First-principles data

Within PET-OMat-S (machine-learned potential), CaLaGaSi in Amm2 is found to have a Voigt–Reuss–Hill shear modulus of 30.38 GPa, an E_VRH of 76.31 GPa, a Poisson's ratio (Voigt–Reuss–Hill average) of 0.256, an isotropic aggregate V_P of 4.592 km s⁻¹, a transverse wave speed c_T in a polycrystalline solid of 2.630 km s⁻¹ and a Debye temperature Θ_D from the average sound velocity of 293.0 K.

Within CHGNet 0.3.0 (machine-learned potential), Sr₂OsRhO₆ in R-3, no. 148 is found to have a Voigt–Reuss–Hill shear modulus of 27.94 GPa, an E_VRH of 78.40 GPa, an elastic modulus C11 of 182.8 GPa, an elastic modulus C12 of 125.3 GPa, an elastic modulus C13 of 106.3 GPa and an elastic modulus C33 of 173.2 GPa.

In₄Al₂PSb₅ in P3m1, no. 156 was studied in PET-OMAD-S (machine-learned potential), where its Voigt–Reuss–Hill shear modulus equals 20.95 GPa, its E_VRH equals 54.58 GPa, its elastic modulus C11 equals 72.81 GPa, its elastic modulus C12 equals 33.80 GPa, its elastic modulus C13 equals 27.36 GPa and its elastic modulus C33 equals 93.78 GPa.

BaSnO3 in R-3 was studied in DFT (r2SCAN), where its Voigt–Reuss–Hill shear modulus equals 39.99 GPa, its E_VRH equals 106.4 GPa, its elastic modulus C11 equals 198.2 GPa, its elastic modulus C12 equals 106.7 GPa and its elastic modulus C13 equals 61.44 GPa. In experiments on BaSnO3 (Pm-3m), the shear modulus is 99.9 GPa (ceramic, 298 K, 95% dense). In experiments on BaSnO3 (cubic, Pm-3m), the Young's modulus is 244 GPa (ceramic).

LuNbN₂ in P6₃/mmc, no. 194 was studied in DFT-PBEsol, where its Voigt–Reuss–Hill shear modulus equals 188.2 GPa, its E_VRH equals 456.6 GPa, its elastic modulus C11 equals 501.9 GPa, its elastic modulus C12 equals 148.6 GPa, its elastic modulus C13 equals 137.0 GPa and its elastic modulus C33 equals 541.0 GPa.

Within PET-OMat-S (machine-learned potential), MnFe₅Co₂ in I4/mmm, no. 139 is found to have a Voigt–Reuss–Hill shear modulus of 88.30 GPa, an E_VRH of 227.8 GPa, an elastic modulus C11 of 270.1 GPa, an elastic modulus C12 of 136.3 GPa, an elastic modulus C13 of 137.1 GPa and an elastic modulus C33 of 264.4 GPa.

Within DFT (r2SCAN), ordered Mg₀.₅Cd₀.₅S in P-4m2, no. 115 is found to have a Voigt–Reuss–Hill shear modulus of 18.92 GPa, an E_VRH of 51.36 GPa, an elastic modulus C11 of 92.45 GPa, an elastic modulus C12 of 35.77 GPa and an elastic modulus C13 of 52.97 GPa.

Within DFT (r2SCAN), YbHg₂P₂ in P-3m1, no. 164 is found to have a Voigt–Reuss–Hill shear modulus of 25.61 GPa, an E_VRH of 67.69 GPa, an elastic modulus C11 of 119.2 GPa, an elastic modulus C12 of 49.33 GPa, an elastic modulus C13 of 38.48 GPa and an elastic modulus C33 of 87.44 GPa.

Within SevenNet-0 (machine-learned potential), Al₄ZrGeS₁₀ in Amm2, no. 38 is found to have a Voigt–Reuss–Hill shear modulus of 18.68 GPa, an E_VRH of 51.55 GPa, a Poisson's ratio (Voigt–Reuss–Hill average) of 0.380, an isotropic aggregate V_P of 5.770 km s⁻¹, a transverse wave speed c_T in a polycrystalline solid of 2.543 km s⁻¹ and a Debye temperature Θ_D from the average sound velocity of 308.4 K.

TiIrGe in P-6m2, no. 187 was studied in MACE-MPA-0 (machine-learned potential), where its Voigt–Reuss–Hill shear modulus equals 67.04 GPa, its E_VRH equals 180.9 GPa, its energy relative to the Pnma phase equals 9.79 meV atom⁻¹, its Poisson's ratio (Voigt–Reuss–Hill average) equals 0.349, its isotropic aggregate V_P equals 5.028 km s⁻¹ and its transverse wave speed c_T in a polycrystalline solid equals 2.421 km s⁻¹.

Within MACE-MPA-0 (machine-learned potential), AgIn₆Sn in P4/mmm, no. 123 is found to have a Voigt–Reuss–Hill shear modulus of 5.78 GPa, an E_VRH of 16.54 GPa, an elastic modulus C11 of 43.85 GPa, an elastic modulus C12 of 37.47 GPa, an elastic modulus C13 of 37.05 GPa and an elastic modulus C33 of 44.34 GPa.

ordered ZrPtGa₀.₅Al₀.₅ in P-6m2, no. 187 was studied in PET-OMat-S (machine-learned potential), where its Voigt–Reuss–Hill shear modulus equals 50.34 GPa, its E_VRH equals 135.3 GPa, its elastic modulus C11 equals 267.7 GPa, its elastic modulus C12 equals 124.3 GPa, its elastic modulus C13 equals 102.9 GPa and its elastic modulus C33 equals 158.6 GPa.